Computed values

Crystal, Space group, Case, Functional, Mean distance from the doped site to its 5 nearest neighbours [Å], Change in volume per atom [%]
MnSb2Se4, No. 12, "Sb-site Ti (5-fold site), 12.5% Ti substitution", rev-vdW-DF2, 2.643, -3.609
LaB12, No. 225, "B-site N, 8.33% N substitution", DFT-r2SCAN, 1.739, -2.925